{"compound": "RbSH", "space_group": "R3m, #160", "method": "r2SCAN+rVV10", "Bader volume averaged over Rb sites [Å3]": 29.2, "Bader volume averaged over H sites [Å3]": 8.0, "Bader volume averaged over S sites [Å3]": 39.1}
{"compound": "LiMnFeF₆ (lithium manganese iron fluoride)", "space_group": "P321, #150", "method": "r2SCAN+U", "elastic constant C11 [GPa]": 127, "elastic constant C12 [GPa]": 52.6, "elastic constant C13 [GPa]": 66.9, "elastic constant C33 [GPa]": 124, "elastic constant C44 [GPa]": 51.4, "elastic constant C14 [GPa]": -6.4}
{"compound": "ordered MoTe₀.₅S₁.₅", "space_group": "P3m1, #156", "method": "r2SCAN+rVV10", "Vzz(Te) [×10²¹ V/m²]": -20.1, "electric field gradient asymmetry η at the tellurium nucleus": 0.00}
{"compound": "Ba₂Pu₃O₈ (barium plutonium oxide)", "space_group": "C2/m, #12", "method": "r²SCAN", "total magnetic moment per atom [μ_B/atom]": 0.92}
{"compound": "Au-Zn compound Au₄Zn₅", "space_group": "I4/mmm, #139", "method": "r²SCAN", "Au 5d partial density of states at the Fermi level per eV per Au atom": 0.057, "Zn 3d partial density of states at the Fermi level per eV per Zn atom": 0.005}
{"compound": "Eu-Pd-Tl compound EuPdTl₂", "space_group": "Cmcm, #63", "method": "r²SCAN", "color coordinate L*": 80, "CIELAB a* (+ red, − green)": -3, "b* (CIELAB color)": 4, "chroma (C*ab)": 4}
{"compound": "La2Ni3RhP4", "space_group": "P-4m2", "method": "r²SCAN", "site-projected magnetic moment of Rh [Bohr magnetons]": 0.43}
{"compound": "Y-Sc-Ni-Ru compound YScNiRu", "space_group": "F-43m, #216", "method": "r²SCAN", "average QTAIM charge of Y [e]": 1.50, "average QTAIM charge of Sc [e]": 1.49, "average QTAIM charge of Ni [e]": -1.14, "average QTAIM charge of Ru [e]": -1.85}
{"compound": "Au3O4", "space_group": "P21/c", "method": "r²SCAN", "average QTAIM charge of Au [e]": 1.10, "average QTAIM charge of O [e]": -0.83}
{"compound": "C₆H₁₂CuN₄OS₂", "space_group": "Cc, #9", "method": "r2SCAN+rVV10", "total magnetic moment per atom [μ_B/atom]": 0.04}
{"compound": "C₁₂H₈O₁₀P₂W₂", "space_group": "P-1, #2", "method": "r2SCAN with spin–orbit coupling", "r2SCAN gap with SOC [eV]": 2.92}
{"compound": "SrNi₂(AsO₄)₂", "space_group": "R-3, #148", "method": "r2SCAN+U", "hole eff. mass (ab plane) [m₀]": 8.6, "hole eff. mass (c direction) [m₀]": 5.0}